Simulation summary

## gaseous VCl3(OtBu), name: (tert-butoxo)trichlorovanadium
ωB97M-V//ωB97X-D3(BJ) results
weight of V-centered 3d orbitals in the vertical-ionization hole orbital: 68 %
weight of Cl-centered 3p orbitals in the vertical-ionization hole orbital: 23 %
vacated-MO fraction outside the free atoms' occupied AO shells (vertical ionization): 4 %
√⟨r²⟩ of the orbital emptied upon vertical ionization: 1.4 Å